Experiment gives Sc2O3 (Ia-3) a band gap of 6.0 eV (approximate). With hybrid DFT (HSE06), we obtain for Gd2S3-type Sc₂O₃ a calculated bandgap of 4.04 eV.
With hybrid DFT (HSE06), we obtain for the (110) surface of CuBi3O6 (P2/m) (6.3 Å film) a calculated bandgap of 1.96 eV.
With optB88-vdW, we obtain for CaPt₂Ga₂(100) surface (#139) (film 4.1 angstroms in thickness) a calculated bandgap of 0.00 eV.
Calculations on the (110) surface of Ba2Ti3Se8 (C2/m) (6.6 Å film) with sX-LDA yield a calculated bandgap of 1.22 eV.
Experiment gives bulk NiMoO4 (C2/m) an optical gap of 2.81 eV (powder, UV-Vis diffuse reflectance). With PBEsol+DMFT, we obtain for NiMoO₄(110) surface (#63) (film 4.7 angstroms in thickness) a calculated bandgap of 2.13 eV.
Experimentally, bulk LaPt (Cmcm) has a band gap of 0 eV (a metal, no gap). With hybrid DFT (HSE06), we obtain for the (110) surface of LaPt (Fm-3m) (8.4 Å film) a calculated bandgap of 0.00 eV.
Calculations on IrSbTe (#29) with r2SCAN0 yield a calculated bandgap of 2.03 eV.
With hybrid DFT (HSE06), we obtain for NbAu₂Ag(11-20) surface (#160) (film 7.3 angstroms in thickness) a calculated bandgap of 0.00 eV.
Experiment gives Ga0.8In0.2As (alloy, F-43m) a band gap of 1.13 eV (film, 300 K, direct, epitaxial single crystal on (100) GaAs, n = 1e17 to 1e18 cm-3, electroreflectance). Calculations on InGa₄As₅(100) surface (#119) (film 6.1 angstroms in thickness) with hybrid DFT (HSE06) yield a calculated bandgap of 0.73 eV.
In experiments on bulk PdSn (B31, Pnma), the band gap is 0 eV (a metal, no gap). With DFT (r2SCAN), we obtain for the (10-10) surface of PdSn (P63/mmc) (10.6 Å film) a calculated bandgap of 0.00 eV.
With hybrid DFT (HSE06), we obtain for Y₄AgAl₃(110) surface (#123) (film 7.5 angstroms in thickness) a calculated bandgap of 0.00 eV.
In the lab, bulk SnS2 (P-3m1) shows a band gap of 2.28 eV (single crystal, 300 K, indirect, XPS and IPES). Calculations on SnS₂(110) surface (#122) (film 10.1 angstroms in thickness) with GW (G0W0@PBEsol) yield a calculated bandgap of 3.63 eV.
Calculations on Fe6PdPt3Ni4 (P1) with hybrid DFT (HSE06) yield a calculated bandgap of 0.00 eV.
With DFT (LDA), we obtain for SrAu₂ZnSn(100) surface (#119) (film 8.8 angstroms in thickness) a calculated bandgap of 0.00 eV.
With HISS, we obtain for MgLaCu₂Ga₂(10-10) surface (#164) (film 11.0 angstroms in thickness) a calculated bandgap of 0.00 eV.
Calculations on CaPt₂AlGe (#129) with rMS-RPBEl yield a calculated bandgap of 0.00 eV.